First-principles data

Q: What does r²SCAN with independent particles and HSE06's gap give for Zn2TaN3 [Cmc21] (gap: HSE06, wavelength: 589, thickness: 500)?
A: The spread in the absorption edge across light polarizations is 0.43 eV, the absorption coefficient at 589 nm is 0.00 per μm, the theoretical maximum solar cell efficiency for a film 500 nm thick is 0.3 %, the high-frequency dielectric constant ε∞ in the independent-particle approximation is 5.92 and the νd is 20.9.

Task: estimate the r²SCAN with independent particles and HSE06's gap result for TaTe4I [P-1].
Answer: spread in the absorption edge across light polarizations 0.18 eV, high-frequency dielectric constant ε∞ in the independent-particle approximation 16.94, theoretical maximum solar cell efficiency for a film 500 nm thick 21.2 % and absorption coefficient at 589 nm 36.22 per μm

Q: What does r²SCAN with independent particles and HSE06's gap give for tetragonal double perovskite barium holmium tantalate (gap: HSE06, wavelength: 589, thickness: 500)?
A: The spread in the absorption edge across light polarizations is 0.02 eV, the absorption coefficient at 589 nm is 0.00 per μm, the theoretical maximum solar cell efficiency for a film 500 nm thick is 0.0 %, the high-frequency dielectric constant ε∞ in the independent-particle approximation is 4.05 and the νd is 37.0.

Task: estimate the r²SCAN with independent particles and HSE06's gap result for chalcopyrite AgGaSe2 [I-42d].
Answer: spread in the absorption edge across light polarizations 0.25 eV and high-frequency dielectric constant ε∞ in the independent-particle approximation 7.15
Experiment gives it an electronic permittivity of 6.8 (298 K).

Q: What does r²SCAN with independent particles and HSE06's gap give for thorium(IV) nitride [R-3m]?
A: The spread in the absorption edge across light polarizations is 0.06 eV, the high-frequency dielectric constant ε∞ in the independent-particle approximation is 7.38, the theoretical maximum solar cell efficiency for a film 500 nm thick is 3.2 % and the absorption coefficient at 589 nm is 0.00 per μm.

Q: What does r²SCAN with independent particles and r²SCAN's gap give for Ca2BiO2(AsO4) [Cmc21] (gap: own, wavelength: 589, thickness: 500)?
A: The spread in the absorption edge across light polarizations is 0.87 eV, the absorption coefficient at 589 nm is 0.00 per μm, the theoretical maximum solar cell efficiency for a film 500 nm thick is 0.1 %, the high-frequency dielectric constant ε∞ in the independent-particle approximation is 3.82 and the νd is 24.8.

Q: What does r²SCAN with independent particles and HSE06's gap give for Ba3MgTaNbO9 [P3m1] (gap: HSE06, wavelength: 589, thickness: 500)?
A: The spread in the absorption edge across light polarizations is 0.01 eV, the absorption coefficient at 589 nm is 0.00 per μm, the theoretical maximum solar cell efficiency for a film 500 nm thick is 0.0 %, the high-frequency dielectric constant ε∞ in the independent-particle approximation is 4.27 and the νd is 32.4.

Task: estimate the r²SCAN with independent particles and HSE06's gap result for SrCd3O4 [Cmmm] (gap: HSE06, wavelength: 589, thickness: 500).
Answer: spread in the absorption edge across light polarizations 0.14 eV, absorption coefficient at 589 nm 0.02 per μm, theoretical maximum solar cell efficiency for a film 500 nm thick 10.4 % and high-frequency dielectric constant ε∞ in the independent-particle approximation 4.69

Q: What does r²SCAN with independent particles and HSE06's gap give for Ba2ZnAs2 [Ibam]?
A: The spread in the absorption edge across light polarizations is 0.12 eV and the high-frequency dielectric constant ε∞ in the independent-particle approximation is 9.05.

Task: estimate the r²SCAN with independent particles and HSE06's gap result for pyrochlore yttrium dititanate (gap: HSE06, wavelength: 589, thickness: 500).
Answer: spread in the absorption edge across light polarizations 0.00 eV, absorption coefficient at 589 nm 0.00 per μm, theoretical maximum solar cell efficiency for a film 500 nm thick 0.0 %, high-frequency dielectric constant ε∞ in the independent-particle approximation 4.74 and νd 25.1

Q: What does r²SCAN with independent particles and HSE06's gap give for Cd4BeS5 [I-4] (gap: HSE06, wavelength: 589, thickness: 30)?
A: The spread in the absorption edge across light polarizations is 0.02 eV, the absorption coefficient at 589 nm is 0.00 per μm, the theoretical maximum solar cell efficiency for a film 30 nm thick is 2.25 % and the high-frequency dielectric constant ε∞ in the independent-particle approximation is 5.28.

Task: estimate the r²SCAN with independent particles and G0W0's gap result for AgSbSiO5 [Pnna] (gap: G0W0, wavelength: 589, thickness: 500).
Answer: spread in the absorption edge across light polarizations 0.25 eV, absorption coefficient at 589 nm 0.00 per μm, theoretical maximum solar cell efficiency for a film 500 nm thick 0.0 %, high-frequency dielectric constant ε∞ in the independent-particle approximation 2.92 and νd 63.1

Q: What does r²SCAN with independent particles and r²SCAN's gap give for SrCaYBiO6 [P-1] (gap: own, wavelength: 589, thickness: 500)?
A: The spread in the absorption edge across light polarizations is 0.03 eV, the absorption coefficient at 589 nm is 0.00 per μm, the theoretical maximum solar cell efficiency for a film 500 nm thick is 3.0 %, the high-frequency dielectric constant ε∞ in the independent-particle approximation is 4.29 and the νd is 11.9.

Q: What does r²SCAN with independent particles and HSE06's gap give for BaGeS3 [P21/c] (gap: HSE06, wavelength: 589, thickness: 500)?
A: The spread in the absorption edge across light polarizations is 0.06 eV, the absorption coefficient at 589 nm is 0.00 per μm, the theoretical maximum solar cell efficiency for a film 500 nm thick is 0.4 %, the high-frequency dielectric constant ε∞ in the independent-particle approximation is 4.87 and the νd is 17.0.

Task: estimate the r²SCAN with independent particles and HSE06's gap result for AuSeO3 [P-1].
Answer: spread in the absorption edge across light polarizations 0.14 eV, high-frequency dielectric constant ε∞ in the independent-particle approximation 4.56, theoretical maximum solar cell efficiency for a film 500 nm thick 6.5 % and absorption coefficient at 589 nm 0.00 per μm

Q: What does r²SCAN+U with independent particles and r²SCAN+U's gap give for In3VO6 [Ia-3] (gap: own, wavelength: 589, thickness: 30)?
A: The spread in the absorption edge across light polarizations is 0.00 eV, the absorption coefficient at 589 nm is 0.36 per μm, the theoretical maximum solar cell efficiency for a film 30 nm thick is 0.99 % and the high-frequency dielectric constant ε∞ in the independent-particle approximation is 4.55.